Calculated properties

Formula, System, Method, Remark, Result
wurtzite-type CoO(0001) surface with a bridging OH coverage of 5.7 nm⁻² (model of the native oxide of Co), "reaction [C4H9O3P]* + MoCl5 → Cl* + [C4H9O3P]MoCl4* at a full inhibitor layer of butylphosphonic acid (bound by BuPO3H2 → PC4H10O3* + H*; 2.8 per nm²), less one molecule per cell,, cell footprint 1.40 nm²", HSE06-D3(BJ)//r2SCAN+rVV10, not checked against measurements; an electron may have moved between the precursor and the surface; in the adsorbed product the ligand only bridges to the surface; the reference layer relaxed to a lower form, energy of the adsorbed products relative to the separated reactants -1.89 eV
pristine (100) surface of TiN, "tricarbonyl(cycloheptatriene)molybdenum adsorbed on a full inhibitor layer of ethanol (bound by EtOH → C2H5O* + ½ H2; 6.7 per nm²), cell footprint 1.78 nm²", transition-state theory on optB88-vdW//r2SCAN+rVV10, not checked against measurements; its electronic state is in doubt; with estimated vibrations, log10 of the molecular desorption rate constant in s⁻¹ at 150 °C 11.8; log10 of the molecular desorption rate constant in s⁻¹ at 250 °C 13.0
pristine W(110), "reaction C7H18NSi* → CH2* + C6H16NSi* at a full inhibitor layer of (diethylamino)trimethylsilane (bound by SiMe3(NEt2) → SiC7H18N* + ½ H2; 2.0 per nm²), cell footprint 1.48 nm²", transition-state theory on optB88-vdW//r2SCAN+rVV10, "r2SCAN+rVV10 missed its lab check on layers' densities and losses; faster ways of decomposing weren't searched; the product can fall back, so it assumes a further step that takes 1 s; the products may lie far above their lowest places; with estimated vibrations", "log10 of the net rate per site in s⁻¹ at 150 °C, ignoring competing reactions 4.7; log10 of the net rate per site in s⁻¹ at 250 °C, ignoring competing reactions 3.7; log10 of the net rate per site in s⁻¹ at 350 °C, ignoring competing reactions 2.9; log10 of the net rate per site in s⁻¹ at 450 °C, ignoring competing reactions 2.4"
"bare cubic TaN(100), distorted", "tetrakis(dimethylamido)hafnium adsorbed on a full inhibitor layer of 3-hexyne (bound by hexyne → C6H9* + ½ H2; 3.2 per nm²), 1.54 nm² cell, gas at 10 Pa", transition-state theory on r2SCAN+rVV10, not checked against measurements; its electronic state is in doubt; the ideal slab's distortion is peculiar to this cell; with estimated vibrations, "log10 θ_mol,eq (fractional, non-reactive) at 250 °C -8.3"
amorphous HfO2 with 6.7 F per nm², "reaction F* + Hf(MeCp)2Me(OMe) → OMe* + Hf(MeCp)2MeF (Hf(MeCp)2Me(OMe) = methoxo(methyl)bis(methylcyclopentadienyl)hafnium), 1.19 nm² cell", r2SCAN+rVV10, one patch of a glass that a learned potential made; the saddle may be that of another motion; the slab has a lower form, Bader charge of the reacting F atom at the transition state -0.76 e; Bader charge of the reacting O atom at the transition state -1.23 e
"amorphous SiO2 with 4.1 OH per nm², carrying the product of O-H* + Ru(acac)2(CO)2 → O-Ru(acac)(CO)2* + Hacac", "H2 adsorbed, cell footprint 1.45 nm²", r2SCAN+rVV10, not checked against measurements; one patch of a glass that a learned potential made; the precursor's own reaction is doubtful; the slab has a lower form, "adsorption energy for molecular (undissociated) adsorption, negative if favourable -0.79 eV"
pristine Ru(10-10), "reaction MoOCl4 → MoOCl3* + Cl*, cell footprint 0.92 nm²", rev-vdW-DF2//r2SCAN+rVV10, r2SCAN+rVV10 missed its lab check on barriers; a bond of the adsorbed molecule is much longer than in the gas; its electronic state is in doubt; other bonds change too; r2SCAN+rVV10's magnetism here may be an artefact, reaction barrier from the adsorbed state 0.17 eV
pristine Cu(111), "(2,4-dimethylpentadienyl)(ethylcyclopentadienyl)ruthenium adsorbed on a full inhibitor layer of butanethiol (bound by BuSH → C4H9S* + ½ H2; 6.1 per nm²), less one molecule per cell,, cell footprint 1.48 nm²", optB88-vdW//r2SCAN+rVV10, not checked against measurements, "adsorption energy for molecular (undissociated) adsorption, negative if favourable -0.84 eV"